Computed values

Calculations on Se substituting for O (site 4 of 4) in MgZn3O4 (P3m1) (1 in 16) with MACE-MPA-0 (machine-learned potential) yield a substitution energy E_sub of 3.45 eV.
With r²SCAN, we obtain for Pb substituting for Sn (site 1 of 2) in Ni2CuSn (Amm2) (1 in 8) a DOS within ~0.4 eV of EF of 0.591 states/eV per atom.
With r²SCAN, we obtain for a (100) slab of ordered W₀.₂₅Mo₀.₇₅ (C2/m, no. 12) (film thickness 8.9 Å) (remark: doubtful) a DOS within ~0.2 eV of EF of 0.793 states/eV per atom.
Calculations on a nanosheet of GeBi₂Te₄ (R3m, no. 160) (2-layer slab) with GGA-PBE (remark: doubtful) yield a vacuum work function of 5.30 eV.
Calculations on a (11-20) slab of IrRu (R-3m, no. 166) (film thickness 5.4 Å) with GGA-PBEsol yield a DOS within ~0.2 eV of EF of 1.266 states/eV per atom.
With optB88-vdW, we obtain for a (0001) thin film of SnFe₃ (~8 Å thick, outermost Sn replaced by Ge) a net magnetization of 1.71 Bohr magnetons per atom.
With GGA-PBEsol, we obtain for NaCl-type AlAs a length of lattice vector a of 5.256 Å, a mass density of 4.662 g/cm³, an average nearest-neighbor distance ⟨dNN⟩ of 2.628 Å and a shortest interatomic contact of 2.628 Å. Experiment gives AlAs (F-43m) a density of 3.79 g/cm³ (298 K).
Calculations on a (11-20) slab of ordered Ga₀.₅Al₀.₅Sb (P3m1, no. 156) (film thickness 4.4 Å) with GGA-PBE yield an E_vac − E_CBM of 3.77 eV.
Calculations on the (010) surface of YSc2N3 (Immm) (9.4 Å film) with revPBE (remark: doubtful: it includes the strain energy of another functional's geometry) yield a surface energy per unit area of 1.00 J m⁻².
Calculations on a (001) slab of PtW (Pmma, no. 51) (film thickness 10.0 Å) with GGA-PBE yield a vacuum work function of 5.14 eV.
Calculations on a (11-20) slab of Cd₂ZnSe₂Te (P3m1, no. 156) (film thickness 4.4 Å) with GGA-PBE yield a surface energy per unit area of 0.20 J m⁻².
With HSE06@PBE, we obtain for a (110) film of SnSeS (about 8 Å thick ({100} on the underlying cubic axes)) an E_vac − E_VBM of 6.35 eV.
With GGA-PBEsol, we obtain for V_Sb⁰ in ThSbSe (P4/nmm, no. 129) (24-atom cell, chemical potentials of the pure elements) (remark: doubtful) a defect formation enthalpy ΔHf of 1.02 eV.
Calculations on fcc Ag with GGA-PBE yield a DOS within ~0.2 eV of EF of 0.262 states/eV per atom and a mean magnitude of the group velocity on the Fermi surface of 14.25 10⁵ m/s.
Calculations on As_Se in NbKSe₂ (P6₃/mmc, no. 194) (biaxial ε∥ = -2% on (0001), doping level 1/16) with PET-OMAD-S (machine-learned potential) yield a substitution energy E_sub of 1.17 eV.
With r²SCAN, we obtain for S_N (next to 1 Nb and 5 Zr) in NbZr₃N₄ (Cmmm, no. 65) (1 out of 16) a DOS within ~0.4 eV of EF of 0.334 states/eV per atom.